Crystal  System  Functional  Remark  Result
bare Mo(110)  ordered monolayer of the amine C18H39N (R-NH2 → RNH2*, R = octadecyl), 4.77 molecules per nm², 1 per cell  BEEF-vdW on rev-vdW-DF2 geometries  this kind of calculation missed its lab check; such changes were mostly too negative  work function shift ΔΦ on coating -2.70 eV
bare Cu(100)  ordered monolayer of the phosphonic acid C18H39O3P (R-PO(OH)2 → RPO3* + H2, R = octadecyl), 5.26 molecules per nm², 2 per cell  BEEF-vdW on rev-vdW-DF2 geometries  this kind of calculation missed its lab check; such changes were mostly too negative  work function shift ΔΦ on coating 0.55 eV
alpha-phase Al2O3 with a clean exposed (0001) plane  ordered monolayer of the thiol C12H10S (R-SH → RS* + H*, R = biphenyl-4-yl, H* on a surface anion), 2.56 molecules per square nanometre, with 1 in the computational cell  BEEF-vdW on rev-vdW-DF2 geometries  this kind of calculation missed its lab check; such changes were mostly too negative  Φ_coated − Φ_uncoated (step in E_vac at zero band bending) -0.52 eV